Relaxed structures from a DFT study of Be on Al's site at the Al core of the 90° Shockley partial in AlAs (F-43m)

They can include metastable forms and reference structures, such as a clean host or a free molecule. Learned potentials proposed many of the starting structures, and made any amorphous part.

The defect in the dipole's cell (Al287As288Be, charge +1), relaxed in r2SCAN:
576
Lattice="19.6482 -19.728 0.0167 22.0094 19.728 -0.0284 0 0 16.0645" pbc="T T T"
As 20.443 -16.854 0.014
Al 22.741 -16.02 0.018
As 15.682 -13.56 0.013
As 22.635 -13.56 0.011
Al 18.009 -12.736 0.013
As 10.99 -10.27 0.025
As 17.979 -10.271 0.008
Al 20.304 -9.453 0.005
As 27.23 -6.997 -0.001
Al 29.542 -6.22 0.019
Al 8.627 -6.115 0.018
As 29.608 -3.75 0.015
As 8.553 -3.644 0.021
Al 3.825 -2.863 0.015
Al 1.117 0.419 0.018
As 35.477 2.829 0.01
Al 23.518 3.717 -0.012
Al 37.803 3.706 -0.012
As 30.651 6.115 0.039
As 16.72 6.176 -0.012
As 23.632 6.175 -0.005
Al 19.024 6.984 -0.009
Al 25.964 6.992 0.003
Al 32.989 6.968 0.006
As 19.057 9.438 0.001
As 26.004 9.457 0
Al 14.455 10.208 0.018
Al 21.359 10.274 -0.006
Al 28.332 10.285 0.013
As 21.325 12.736 -0.009
As 28.314 12.757 -0.003
Al 16.722 13.476 -0.006
Al 23.633 13.565 -0.011
As 23.523 16.026 -0.021
Al 18.888 16.825 -0.022
As 3.464 -0.415 0.081
Al 8.04 0.444 0.056
Al 30.635 3.633 0.098
As 14.432 12.656 0.071
Al 31.925 -3.023 0.228
As 32.481 -0.614 0.743
As 34.783 -0.621 1.75
As 12.247 -3.608 1.892
As 28.853 -0.475 1.938
Al 24.371 0.43 1.928
Al 11.026 0.661 1.857
As 16.983 -16.845 2.015
Al 19.297 -16.015 2.021
As 19.176 -13.558 2.018
As 26.067 -13.518 1.994
Al 14.48 -12.766 2.022
Al 21.488 -12.737 2.017
As 14.477 -10.282 2.017
As 21.453 -10.277 2.011
As 28.338 -10.268 1.996
Al 16.815 -9.454 2.018
Al 30.659 -9.535 1.998
Al 9.826 -9.411 2.037
Al 23.76 -9.448 2.01
As 30.647 -7.098 2.01
As 16.859 -6.981 2.018
As 23.791 -6.99 2.005
As 9.837 -6.916 2.028
Al 19.199 -6.166 2.009
Al 26.101 -6.184 2.003
Al 12.188 -6.097 1.966
As 5.047 -3.663 2.031
As 19.334 -3.701 2.009
As 26.199 -3.721 1.996
Al 35.154 -3.054 2.016
Al 14.666 -2.859 1.962
Al 21.676 -2.863 1.996
Al 28.506 -2.935 2.013
As 15.095 -0.402 1.999
As 22.017 -0.412 1.978
Al 17.473 0.428 1.992
Al 39.329 0.43 1.971
As 4.243 2.875 2.004
As 17.715 2.876 1.979
As 24.687 2.879 1.985
As 10.916 3.044 1.964
Al 34.2 3.583 2.021
Al 20.042 3.704 1.988
Al 27.057 3.681 1.999
Al 6.502 3.768 1.969
Al 13.255 3.766 1.97
As 27.138 6.15 2.007
As 34.15 6.08 2.005
As 13.276 6.203 1.989
As 20.163 6.16 2
Al 8.712 7.023 1.955
Al 15.588 6.971 2.003
Al 22.477 6.998 2.002
Al 29.484 6.959 2.05
As 15.605 9.417 2.025
As 29.512 9.445 2.022
As 22.519 9.46 2.004
Al 17.901 10.242 2.01
Al 24.838 10.29 2.006
As 17.868 12.698 2.013
As 24.817 12.757 2.001
Al 20.158 13.542 2
Al 27.138 13.596 2.007
As 20.044 16.002 1.987
Al 22.331 16.847 1.985
As 22.002 19.303 1.988
Al 32.937 -6.314 2.119
Al 7.372 -2.787 2.06
Al 4.672 0.435 2.057
As 7.082 -0.328 2.177
As 31.766 2.781 2.153
As 32.895 -3.877 2.264
Al 31.083 0.41 2.475
As 11.806 -0.445 3.855
As 38.125 -0.426 3.921
Al 27.704 0.415 3.894
Al 35.745 0.414 3.887
As 20.451 -16.852 4.026
Al 22.751 -16.021 4.032
As 15.68 -13.568 4.025
As 22.632 -13.567 4.025
Al 18.007 -12.742 4.025
Al 24.928 -12.738 4.02
As 10.991 -10.28 4.038
As 17.982 -10.279 4.021
As 24.887 -10.288 4.016
Al 20.305 -9.458 4.018
Al 27.189 -9.49 4.008
Al 13.318 -9.414 4.02
As 27.187 -7.051 4.012
As 20.346 -6.996 4.013
As 13.34 -6.921 4.004
Al 29.505 -6.345 4.018
Al 22.663 -6.164 4.011
Al 15.696 -6.123 4.016
Al 8.679 -6.031 4.043
As 29.496 -3.924 4.003
As 36.289 -3.777 4.046
As 22.789 -3.704 4.003
As 15.792 -3.643 4.016
Al 3.802 -2.87 4.029
Al 18.182 -2.86 4.008
Al 25.108 -2.878 3.999
Al 11.165 -2.839 3.966
As 3.469 -0.416 4.018
As 18.515 -0.41 4.033
As 25.4 -0.422 3.968
Al 1.139 0.423 3.999
Al 20.884 0.426 3.995
As 28.21 2.839 4.029
As 14.32 2.897 3.986
As 21.183 2.876 3.993
As 35.456 2.857 4.009
As 7.55 3.028 4.02
Al 16.63 3.702 4.009
Al 23.522 3.71 3.992
Al 37.8 3.698 3.989
Al 9.825 3.853 4.029
As 16.715 6.153 4.015
As 23.639 6.173 4.004
As 9.846 6.277 3.978
Al 12.159 7.014 4.002
Al 19.021 6.974 4.011
Al 25.971 6.998 4.01
Al 32.991 6.956 4.02
As 12.153 9.449 4.011
As 19.053 9.429 4.015
As 26.019 9.471 4.011
Al 14.467 10.203 4.042
Al 21.355 10.269 4.012
Al 28.35 10.313 4.023
As 21.319 12.729 4.008
As 28.356 12.801 4.012
Al 16.725 13.493 4.029
Al 23.625 13.558 4.006
As 23.507 16.018 3.995
Al 18.886 16.847 3.985
As 8.697 -3.51 4.052
Al 14.082 0.461 4.062
Al 30.621 3.625 4.149
As 30.647 6.108 4.082
As 14.451 12.639 4.087
Al 31.706 -3.049 4.266
Al 8.036 0.637 4.304
As 31.192 -0.628 4.8
Al 10.336 0.631 5.486
As 28.879 -0.622 5.774
As 34.814 -0.484 5.928
Al 39.312 0.419 5.939
As 16.964 -16.855 6.027
Al 19.286 -16.027 6.034
As 19.168 -13.568 6.035
As 26.059 -13.516 6.047
Al 14.516 -12.727 6.034
Al 21.482 -12.746 6.035
As 14.494 -10.256 6.024
As 21.446 -10.286 6.028
As 28.335 -10.259 6.024
Al 23.752 -9.459 6.023
Al 30.651 -9.505 6.041
Al 9.828 -9.414 6.046
Al 16.827 -9.439 6.024
As 30.645 -7.066 6.049
As 16.867 -6.971 6.013
As 23.777 -7.004 6.021
As 9.84 -6.919 6.046
Al 19.205 -6.161 6.016
Al 26.087 -6.213 6.021
Al 12.188 -6.081 6.034
As 26.16 -3.761 6.016
As 5.008 -3.703 6.031
As 19.337 -3.7 6.006
As 12.249 -3.59 6.048
Al 28.471 -3.044 6.001
Al 21.676 -2.863 6.008
Al 35.131 -2.949 6.036
Al 7.317 -2.814 6.05
As 22.014 -0.413 5.996
Al 24.341 0.442 5.987
As 4.212 2.876 6.037
As 17.74 2.867 6.016
As 24.666 2.889 6.009
As 10.974 2.959 5.967
Al 20.057 3.698 6.009
Al 27.024 3.704 6.013
Al 13.26 3.754 6.016
As 13.287 6.195 6.005
As 20.168 6.158 6.017
As 27.127 6.166 6.025
As 34.198 6.158 6.027
Al 8.705 7.03 6.003
Al 15.594 6.976 6.032
Al 22.481 6.99 6.014
As 15.61 9.421 6.05
As 22.517 9.451 6.018
As 29.508 9.459 6.037
Al 17.909 10.237 6.026
Al 24.834 10.275 6.019
As 17.881 12.688 6.026
As 24.802 12.738 6.013
Al 20.163 13.552 6.014
Al 27.12 13.567 6.016
As 20.045 16.016 5.997
Al 22.334 16.857 6.001
As 22.021 19.317 5.978
Al 32.947 -6.303 6.107
Al 14.66 -2.799 6.055
As 6.755 -0.411 6.125
Al 4.479 0.418 6.076
Al 17.372 0.425 6.059
Al 34.278 3.694 6.052
Al 6.475 3.767 6.056
Al 29.471 6.98 6.065
As 32.913 -3.862 6.194
As 14.986 -0.349 6.169
As 31.945 2.832 6.173
Al 32.599 0.452 6.487
As 10.204 -0.409 7.741
As 25.555 -0.415 7.936
Al 27.941 0.421 7.906
Al 35.971 0.395 7.889
As 20.435 -16.855 8.049
As 15.683 -13.56 8.046
As 22.632 -13.56 8.046
Al 18.01 -12.736 8.044
Al 24.919 -12.695 8.043
As 17.98 -10.271 8.036
As 24.898 -10.246 8.035
Al 20.304 -9.452 8.036
Al 13.326 -9.434 8.037
Al 27.207 -9.446 8.032
As 13.37 -6.958 8.018
As 20.343 -6.988 8.028
As 27.23 -6.993 8.034
Al 22.663 -6.16 8.028
Al 15.718 -6.148 8.027
As 29.609 -3.751 8.048
As 36.284 -3.798 8.024
As 15.85 -3.687 8.02
As 22.794 -3.694 8.019
Al 18.213 -2.869 8.021
Al 25.117 -2.862 8.016
Al 10.833 -2.791 7.958
As 18.585 -0.428 8.001
As 38.277 -0.435 7.98
Al 20.902 0.429 7.997
As 35.478 2.829 8.043
As 7.626 2.883 8.026
As 21.189 2.879 8.022
As 28.239 2.861 7.999
As 14.398 3.024 8.035
Al 23.52 3.717 8.02
Al 37.805 3.705 8.021
Al 9.876 3.784 7.987
Al 16.684 3.762 8.031
As 9.851 6.223 7.993
As 16.753 6.201 8.037
As 23.632 6.174 8.027
Al 12.159 6.99 8.023
Al 19.048 7.004 8.03
Al 25.963 6.988 8.035
Al 32.989 6.967 8.038
As 12.155 9.427 8.022
As 19.068 9.454 8.036
As 25.999 9.452 8.033
Al 21.367 10.283 8.028
Al 28.326 10.276 8.046
As 21.327 12.743 8.024
As 28.3 12.742 8.031
Al 16.724 13.481 8.029
Al 23.633 13.567 8.023
As 23.517 16.026 8.012
Al 18.891 16.828 8.011
Al 22.732 -16.021 8.058
As 10.99 -10.27 8.058
Al 29.544 -6.221 8.054
Al 8.61 -6.132 8.056
As 8.519 -3.674 8.062
Al 3.817 -2.864 8.051
As 3.452 -0.416 8.122
Al 1.111 0.417 8.055
Al 7.917 0.411 8.107
Al 30.634 3.633 8.129
As 30.65 6.115 8.07
Al 14.459 10.216 8.061
As 14.433 12.663 8.104
Al 31.926 -3.023 8.261
Al 13.965 0.63 8.272
As 32.482 -0.614 8.776
Al 11.651 0.631 9.42
As 34.784 -0.62 9.783
As 12.262 -3.572 9.903
As 26.066 -13.522 10.031
As 14.477 -10.282 10.049
As 21.452 -10.276 10.043
As 28.337 -10.268 10.032
Al 16.816 -9.455 10.046
Al 30.657 -9.531 10.05
Al 23.759 -9.445 10.045
As 30.646 -7.095 10.048
As 16.861 -6.985 10.041
As 23.789 -6.987 10.037
Al 19.199 -6.166 10.038
Al 26.099 -6.18 10.037
Al 12.193 -6.062 9.992
As 19.338 -3.703 10.033
As 26.196 -3.717 10.027
Al 35.154 -3.053 10.05
Al 21.678 -2.86 10.025
Al 28.505 -2.934 10.045
Al 14.701 -2.805 10.009
As 28.849 -0.473 9.969
As 22.037 -0.411 9.994
Al 17.552 0.423 10.033
Al 24.383 0.432 9.954
Al 39.334 0.431 10.009
As 4.233 2.871 10.043
As 17.754 2.877 10.042
As 24.692 2.881 10.018
As 10.97 2.95 9.975
Al 20.059 3.709 10.036
Al 27.059 3.683 10.031
Al 6.494 3.76 10.014
As 34.15 6.08 10.037
As 13.292 6.236 10.041
As 20.176 6.166 10.038
As 27.14 6.152 10.039
Al 8.713 7.021 10.001
Al 15.599 6.987 10.048
Al 22.484 7.001 10.037
As 22.522 9.463 10.038
Al 17.907 10.252 10.045
Al 24.839 10.29 10.04
As 17.872 12.706 10.047
As 24.814 12.755 10.034
Al 20.161 13.547 10.034
Al 27.134 13.592 10.04
As 20.045 16.007 10.021
Al 22.333 16.849 10.021
As 22.009 19.305 10.033
As 16.982 -16.846 10.05
Al 19.296 -16.015 10.058
As 19.176 -13.558 10.052
Al 14.48 -12.766 10.055
Al 21.487 -12.736 10.052
Al 9.83 -9.405 10.069
As 9.846 -6.91 10.058
As 5.038 -3.67 10.065
Al 7.36 -2.791 10.103
As 15.279 -0.41 10.06
Al 4.655 0.428 10.11
Al 34.2 3.583 10.053
Al 13.247 3.8 10.051
Al 29.486 6.961 10.082
As 15.613 9.431 10.063
As 29.516 9.447 10.055
Al 32.936 -6.312 10.155
As 31.765 2.782 10.185
As 32.895 -3.875 10.297
As 7.037 -0.342 10.252
Al 31.08 0.411 10.506
As 11.816 -0.377 11.736
Al 27.703 0.417 11.927
Al 35.744 0.415 11.92
As 24.886 -10.287 12.049
Al 27.189 -9.491 12.043
Al 13.317 -9.407 12.049
As 27.186 -7.051 12.045
As 20.345 -6.994 12.044
As 13.341 -6.913 12.028
Al 22.661 -6.161 12.043
Al 15.704 -6.139 12.045
As 29.493 -3.921 12.037
As 15.816 -3.672 12.04
As 22.788 -3.7 12.035
Al 18.201 -2.864 12.038
Al 25.107 -2.874 12.032
Al 11.204 -2.748 11.967
As 25.399 -0.418 12.003
As 38.123 -0.426 11.955
Al 1.148 0.423 12.05
Al 20.952 0.426 12.034
Al 14.099 0.492 11.99
As 21.204 2.88 12.038
As 35.455 2.857 12.042
As 7.586 3.021 12.043
Al 16.565 3.687 12.029
Al 23.535 3.715 12.031
Al 37.799 3.698 12.023
Al 9.888 3.807 12.021
As 16.717 6.145 12.05
As 9.863 6.248 11.995
As 23.647 6.178 12.04
Al 19.015 6.972 12.041
Al 25.977 7.003 12.044
As 19.054 9.428 12.047
As 26.024 9.475 12.044
Al 21.354 10.269 12.045
As 21.32 12.729 12.042
As 28.366 12.808 12.042
Al 23.626 13.559 12.039
As 23.509 16.018 12.03
Al 18.886 16.847 12.02
As 20.451 -16.853 12.064
Al 22.752 -16.023 12.07
As 15.679 -13.568 12.058
As 22.633 -13.568 12.06
Al 18.007 -12.742 12.057
Al 24.93 -12.739 12.053
As 10.992 -10.278 12.07
As 17.981 -10.279 12.052
Al 20.304 -9.457 12.051
Al 29.504 -6.343 12.054
Al 8.689 -6.014 12.067
As 36.289 -3.777 12.08
As 8.727 -3.496 12.073
Al 3.804 -2.871 12.064
As 3.481 -0.417 12.086
As 18.625 -0.426 12.052
As 28.211 2.841 12.062
As 14.254 2.938 12.105
As 30.647 6.109 12.115
Al 12.178 6.992 12.076
Al 32.991 6.958 12.052
As 12.154 9.436 12.053
Al 14.462 10.202 12.08
Al 28.355 10.319 12.054
As 14.451 12.639 12.121
Al 16.724 13.493 12.064
Al 30.622 3.627 12.182
Al 31.705 -3.048 12.299
Al 8.084 0.632 12.333
As 31.189 -0.627 12.832
Al 10.436 0.748 13.402
As 28.877 -0.62 13.808
Be 13.236 3.765 13.944
As 16.87 -6.98 14.048
As 26.159 -3.76 14.049
As 19.344 -3.704 14.043
Al 28.469 -3.041 14.034
Al 21.683 -2.863 14.046
As 34.811 -0.485 13.959
As 15.109 -0.418 14.034
Al 17.482 0.429 14.035
Al 24.354 0.443 14.033
Al 39.309 0.419 13.973
As 17.724 2.876 14.037
As 24.674 2.891 14.047
As 11.119 3.027 13.961
Al 20.047 3.701 14.04
Al 27.029 3.706 14.048
As 13.286 6.039 14.022
As 20.166 6.158 14.048
Al 15.535 6.944 14.044
Al 8.721 7.014 14.013
Al 22.48 6.991 14.047
As 24.808 12.742 14.046
Al 20.159 13.547 14.047
Al 27.128 13.573 14.045
As 20.044 16.012 14.031
Al 22.334 16.854 14.035
As 22.016 19.314 14.015
As 16.964 -16.854 14.061
Al 19.285 -16.026 14.068
As 19.167 -13.566 14.068
As 26.069 -13.519 14.076
Al 14.514 -12.726 14.066
Al 21.481 -12.745 14.067
As 14.493 -10.254 14.053
As 21.445 -10.285 14.061
As 28.341 -10.27 14.052
Al 23.751 -9.458 14.054
Al 30.656 -9.509 14.074
Al 9.831 -9.408 14.077
Al 16.828 -9.444 14.059
As 30.644 -7.069 14.083
As 23.775 -7.003 14.053
As 9.846 -6.911 14.073
Al 32.945 -6.304 14.14
Al 19.207 -6.165 14.052
Al 26.086 -6.212 14.054
Al 12.192 -6.07 14.057
As 5.025 -3.697 14.063
As 12.254 -3.573 14.061
Al 35.129 -2.95 14.069
Al 14.677 -2.86 14.071
Al 7.342 -2.821 14.063
As 22.033 -0.415 14.054
Al 4.536 0.421 14.127
As 4.232 2.875 14.068
Al 34.277 3.694 14.085
Al 6.497 3.763 14.064
As 27.131 6.17 14.059
As 34.197 6.159 14.059
Al 29.474 6.984 14.098
As 15.602 9.398 14.08
As 22.518 9.452 14.051
As 29.511 9.465 14.07
Al 17.898 10.224 14.055
Al 24.836 10.279 14.051
As 17.877 12.678 14.059
As 32.912 -3.863 14.227
As 6.838 -0.411 14.184
As 31.944 2.832 14.205
Al 32.597 0.452 14.519
As 10.495 -0.33 15.8
Al 27.943 0.42 15.944
Al 35.967 0.395 15.92
As 14.236 3.077 15.905
Al 9.899 3.793 15.912
As 13.367 -6.959 16.045
Al 10.883 -2.789 16.006
As 25.559 -0.416 15.981
As 38.271 -0.438 16.01
Al 20.896 0.427 16.044
Al 14.471 0.725 16.029
As 7.654 2.894 16.046
As 28.241 2.86 16.034
Al 16.601 3.734 16.034
As 9.861 6.227 16.02
Al 12.186 6.953 15.986
As 12.161 9.399 16.047
Al 24.923 -12.696 16.065
As 24.899 -10.248 16.064
Al 27.21 -9.452 16.056
Al 13.325 -9.436 16.067
As 20.343 -6.989 16.065
Al 15.72 -6.164 16.062
Al 22.663 -6.161 16.063
As 36.282 -3.803 16.056
As 15.855 -3.699 16.055
As 22.795 -3.696 16.057
Al 18.22 -2.876 16.055
Al 25.119 -2.863 16.051
As 18.565 -0.428 16.051
As 21.183 2.877 16.05
